Q: What does LAK on r2SCAN geometries give for an In atom (neighbours O at 2.06, 2.07, 2.12, 2.20 and 2.21 Å; nearest metal Ga at 2.92 Å; 2.49 Å from the defect) at an O vacancy holding two H (charge +1; as two H on metals; the missing O was bonded to 2 In and 1 Ga; nearest metals Ga at 1.7 Å, In at 2.0 Å, In at 2.4 Å, Ga at 3.3 Å and Zn at 3.9 Å) in low-density amorphous InGaZnO4 (4.75 g/cm³) (remark: a learned potential made the glass; the structure isn't a minimum in HSE06; the isotropic part lacks core polarization; this form is never the stable one in HSE06)?
A: The isotropic ¹¹⁵In hyperfine coupling is -129 MHz, the principal ¹¹⁵In hyperfine value (smallest in size) is -122 MHz, the principal ¹¹⁵In hyperfine value (middle in size) is -131 MHz and the principal ¹¹⁵In hyperfine value (largest in size) is -133 MHz.

Q: What does DFT-HSE06 give for ZrReSi in #189 (relaxed using the r2SCAN functional)?
A: The ballistic conductance per area (across the (0001) plane) is 0.276 ×10¹⁵ S/m², the ballistic conductance per area (across the (10-10) plane) is 0.134 ×10¹⁵ S/m², the ballistic conductance per area (across the (11-20) plane) is 0.140 ×10¹⁵ S/m² and the ballistic conductance per area (across the (10-11) plane) is 0.260 ×10¹⁵ S/m².

Task: estimate the CCSD(T)//ωB97X-D3(BJ) result for the dissociative attachment process e + CoI(CO) → I⁻ + Co(CO) in the gas phase (remark: not checked against measurements).
Answer: thermochemical threshold energy at 0 K 0.47 eV

Task: estimate the RPBE//r2SCAN+rVV10 result for the etch step SF6(g) → 3 F (each on 1 W) + SF3 (near the surface, with no covalent bond to it), where the SF3 is held as a cation (SF6 breaking its S-F bond) on clean W(110) (cell area 1.13 nm²) (remark: not checked against measurements).
Answer: activation barrier (from the adsorbed state) 0.31 eV, transition-state energy (relative to the separated reactants) 0.48 eV, reverse barrier 4.13 eV and overall barrier (largest rise from any state to a later one) 0.48 eV

Task: estimate the optB86b-vdW result for the AbC/AcB structure of antiparallel (AP) bilayer ZrSe2 (compressed along the stacking direction at 8 GPa, stacking written bottom first, anions in caps) (remark: not checked against measurements).
Answer: electrostatic potential step (vacuum above minus below) 85.1 mV, interlayer shear mode of rigid layers 28.6 cm-1, interlayer breathing mode of rigid layers 66.5 cm-1 and mean electrostatic potential at the upper layer's atoms minus the lower's 62.7 mV

Q: What does DFT-r2SCAN give for H interstitial in amorphous In-Ga-Zn-O (In:Ga:Zn = 2:1:2) (EF = EC, 28 sampled sites capable of trapping electrons) (remark: a learned potential made the glass)?
A: The share of sites whose stable charge is +1 is 100 %.

Q: What does DFT-r2SCAN give for the fcc Cu(111) / about 10 Å of melt-quenched W2N / fcc Cu(111) junction (mean of 3 small samples, listed from the bottom up, close-packed rows parallel, the two leads twinned) (remark: this method missed its lab check; a learned potential made the glass)?
A: The rigid work of separation (at the weakest rigid cut) is 2.92 J/m² and the relaxed work of separation (at the weakest rigid cut) is 2.59 J/m².

Q: What does rev-vdW-DF2 give for SiF2_ads on molybdenum (111)?
A: The shortest bond from adsorbate F to surface Mo is 2.28 Å, the shortest bond from adsorbate Si to surface Mo is 2.52 Å and the F-Si bond length within the adsorbate is 1.75 Å.

Task: estimate the DFT-r2SCAN result for a freestanding [100]-oriented nanowire, 0.74 nm in diameter, of PtSi in #62 (Pt8Si8 per period, 16 atoms in total).
Answer: share of the bulk's bonds lost in the ideal cut (bonds of up to 2.9 Å) 28 % and share of undercoordinated atoms in the ideal cut 75 %

Q: What does HSE06 on r2SCAN geometries give for nitrogen-doped 4H-SiC (P6_3mc) containing 1.0×10²¹ cm⁻³ of substitutional N_C (2.08% of that sublattice) (neutral dopants periodically arranged on quasi-cubic sites (4 Si neighbors, symmetry 3m), undoped lattice constants from r2SCAN, SOC omitted) (remark: this method missed its lab check; another form is close in energy, and other methods may prefer it)?
A: The Fermi level above the valence band edge is 3.421 eV, the optical effective mass of the electrons is 0.410 m_e and the unscreened plasma energy is 1.84 eV.

Q: What does DD-r2SCAN give for the aluminum vacancy in rhombohedral LaAlO3 (most stable configuration of each charge state) (remark: rough, as the host's stress is far from linear; not checked against measurements)?
A: The relaxation volume (charge -3, Fermi level at the valence band top) is 9.3 Å³, the relaxation volume (charge -3, Fermi level at the conduction band bottom) is 13.3 Å³, the slope of the formation energy with tensile biaxial strain in the (001) plane (charge -3, Fermi level at the valence band top) is -178 meV/% and the slope of the formation energy with tensile strain under uniaxial stress along [100] (charge -3, Fermi level at the valence band top) is -42 meV/%.

Q: What does r2SCAN+rVV10 give for a (-201)-oriented freestanding β-Ga2O3 (C2/m) film 6 cation layers thick (indexed on a 12.2 × 3.0 × 5.8 Å cell, 2×1 cell, with 1 × (3 O replaced by 2 N) on each face per 45 Å² cell) (remark: not checked against measurements; the k-mesh can miss a band edge)?
A: The ionisation energy (mean of both faces) is 6.92 eV, the electron affinity (mean of both faces) is 4.56 eV and the calculated band gap (counting any surface states) is 2.4 eV.

Task: estimate the r2SCAN+rVV10 result for the reaction Si-H + H2 → Si-H + H2 of one molecule with one Si-H bond in amorphous hydrogenated silicon carbonitride (a-SiCN:H) containing 39 at.% hydrogen (Si36N22C28H54 model) (at one 1.5 Å bond picked as typical, with the attacked Si bonded to 1 H, 1 N and 2 C, and the leaving H to 1 Si, with the molecule beside it, before it reacts) (remark: the glass is a bond-switching model).
Answer: Bader charge of the attacked Si 2.83 e, Bader charge of the leaving H -0.68 e, Bader charge of the molecule's attacking H -0.01 e and Bader charge of the transferred H 0.00 e

Q: What does transition-state theory on optB88-vdW//r2SCAN+rVV10 give for the reaction HfCp2Cl2 → Hf(C5H5)2Cl* + Cl* (HfCp2Cl2 = dichlorobis(cyclopentadienyl)hafnium) on model native oxide of Mo: a-MoO3, 4.1 OH nm⁻² (1.46 nm² supercell, gas pressure 10 Pa) (remark: r2SCAN+rVV10 missed its lab check on sticking probabilities; a higher saddle may lie on the way; no saddle was found; one patch of a glass that a learned potential made; the product can fall back, so it assumes a further step that takes 1 s; with estimated vibrations)?
A: The log10 of the net rate per site in s⁻¹, ignoring competing reactions (150 °C) is 1.8, the log10 of the net rate per site in s⁻¹, ignoring competing reactions (250 °C) is -1.3, the log10 of the net rate per site in s⁻¹, ignoring competing reactions (350 °C) is -3.4 and the log10 of the net rate per site in s⁻¹, ignoring competing reactions (450 °C) is -4.9.

Q: What does PBEsol ΔSCF on r2SCAN geometries give for a Zr atom (bonded to 5 O at 1.94 to 2.24 Å; 3.1 Å into the monoclinic ZrO2(010) from the electrode's outer plane) in a stack of MIM structure with a monoclinic ZrO2(010) dielectric and TiN(001) electrodes (remark: atoms' shifts narrowly missed their lab check; one small model of the interface; the stack has a lower, rebuilt form; the stack's own moments are left out; a final state screened by an electron from the metal, up to 1 eV under the poorly screened one; the oxide's binding energies are probably too high)?
A: The difference of the Zr 3d binding energy from that of gaseous ZrF4 (the solid's counted from the Fermi level, and the gas's from the vacuum level) is -9.05 eV.

Task: estimate the collision theory for hard spheres 5 Å across result for the gas-phase reaction Hf(CH3O)3Cp + Si(O)(OSiH3)2 → Hf(OSi(OSiH3)2(cyclo[CHCHCHCHCH]))(CH3O)3 (second reactant: a molecular model of a silanone, which is an Si=O; surface modeled: silica) (remark: not checked against measurements; no saddle was found, and the real rate may be far lower).
Answer: log10 of an upper bound on the rate constant in cm³ molecule⁻¹ s⁻¹ (100 °C, high-pressure limit) -9.7, log10 of an upper bound on the rate constant in cm³ molecule⁻¹ s⁻¹ (200 °C, high-pressure limit) -9.6, log10 of an upper bound on the rate constant in cm³ molecule⁻¹ s⁻¹ (300 °C, high-pressure limit) -9.6 and log10 of an upper bound on the rate constant in cm³ molecule⁻¹ s⁻¹ (400 °C, high-pressure limit) -9.5